First-principles data

hexagonal YCuSi in No. 194, (11-20) face, 4.1 Å thick film by PBEsol (remark: doubtful: the gap is so narrow that the bands may be crossed or inverted) => computed band gap 0.06 eV
orthorhombic sulfur in No. 20 by HSE06+D3(BJ) => computed band gap 2.67 eV [experimental value: S (Fddd): band gap = 2.5 eV]
hexagonal Li6AsSb in No. 187 by HSE06 => computed band gap 0.93 eV
tetragonal MnFePtNi3 in No. 99, (110) face, 5.6 Å thick film by HSE06 => computed band gap 0.00 eV
tetragonal VSnO4 in No. 109 by HSE06 => computed band gap 2.59 eV
tetragonal EuAu2Ge2 in No. 139, (100) face, 8.8 Å thick film by HISS => computed band gap 0.00 eV
tetragonal MgGa2Te4 in No. 121 by HSE06 => computed band gap 1.36 eV
Ni3Bi2Te2, (001) surface slab, around 12 Å in thickness, indices relative to the ordered structure's axes by HISS => computed band gap 0.00 eV